First-principles data

Crystal  Symmetry  System  Functional  Remark  Result  observed
ordered TaSe1.5Te0.5  P-6m2, hexagonal  -  SOGGA  -  density of states within about 0.4 eV of the Fermi level 0.740 states/eV per atom  -
TaCoTe2  P21/c, monoclinic  nanosheet, 2L  r2SCAN+D3(BJ)  -  work function 4.5 eV  -
(11-20) NiSnBi surface  R-3m, rhombohedral  film 6.4 angstroms in thickness  LDA  doubtful: it includes the strain energy of another functional's geometry  surface energy 1.0 J/m2  -
CaSc2Pt3  P4/mmm, tetragonal  -  PBEsol  -  density of states within about 0.4 eV of the Fermi level 0.500 states/eV per atom  -
LaTaSi3  P63/mmc, hexagonal  -  r2SCAN+SOC  doubtful: it includes the strain energy of another functional's geometry  formation energy -0.6 eV/atom  -
MoRuGe4  P21/m  (010) surface, 3.5 Å film  r2SCAN  -  mean distance to the nearest neighbour 2.492 Å; distance between the film's outermost nuclei 2.054 Å; shortest distance between two atoms 2.476 Å  -
Ba3In2P4  C2/c, monoclinic  Ga_In, 1/8 substitution  HSE06  -  substitution energy -0.1 eV  -
NbMo2Se2Te4  P3m1, trigonal  V_Mo[0] (site 2 of 2), 36-atom host supercell  rVV10  doubtful: the cells may differ in a second way, such as a distortion that only some of them made, so their differences needn't come from the stated change  density of states within about 0.4 eV of the Fermi level 0.597 states/eV per atom  -
ZrTi2GeO8  Cm  -  PBEsol  -  calculated widest gap near the Fermi level 2.677 eV; calculated gap between filled and empty levels 2.677 eV  -
(110) orthorhombic PtSi surface  -  film 6.1 angstroms in thickness  GAM  -  work function 4.8 eV  PtSi (Pnma): work function = 4.97 eV
Al3B3P4As2  Cm, monoclinic  Ga_B (next to 1 As and 3 P), 1/6 substitution  LDA  doubtful: it includes the strain energy of another functional's geometry  substitution energy -1.2 eV  -
Fe5Co3B4  Cm, monoclinic  Ni_Fe (site 4 of 5), 1/15 substitution  PBEsol  -  density of states within about 0.4 eV of the Fermi level 0.841 states/eV per atom; spin polarisation near the Fermi level -26.29 %; net spin moment of the cell 33.83 μB; largest spin moment on one atom 2.007 μB  -